Calculated properties

## trigonal bismuth telluroiodide in P3m1
r2SCAN+rVV10 results
magnetic moment: 0.00 Bohr magnetons per atom

## monoclinic Na(H2S)(SeH) in C2/m
r2SCAN+rVV10 results
magnetic moment: 0.00 Bohr magnetons per atom